Calculated properties

Crystal, Symmetry, Functional, Remark, ΔH_mix relative to SrAl2Te4 (P4/nbm) and SrAl2Se4 (P4/nbm) [meV/atom]
ordered SrAl2Te2.5Se1.5, "P1, #1", LC-ωPBE, doubtful: it includes the strain energy of another functional's geometry, 19.13